Simulation summary

Crystal	Space group	Case	Theory	Remark	Result
titanium osmium ruthenium silicide (Ti₂OsRu₃Si₂)	Pn3̄m, no. 224	-	optB86b-vdW	doubtful: it includes the strain energy of another functional's geometry	energy relative to the composition-weighted average of TiRu₂Si and TiOs₂Si in their Fm3̄m forms 0.632 meV per atom
BaMnS₂O₈	R3̄, no. 148	neutral V_{O} defect (3-fold site), cell size N_atoms = 36	DFT-r2SCAN	-	net spin magnetization integrated over the cell 15 μB; largest local spin magnetic moment μ_spin 4.419 μB